wurtzite GaN in P63mc, Al on Ga's site next to a vacancy of Ga, charge -2, spin 1/2, about C1 symmetry, nucleus: Ga with 4 N at 1.92 to 1.95 Å, 1.93 Å from the atom with the most spin
functional: r²SCAN on HSE06 geometries
⁶⁹Ga quadrupole coupling constant: -13.9 MHz
site spin magnetisation (Voronoi-cell integration): -0.004 electrons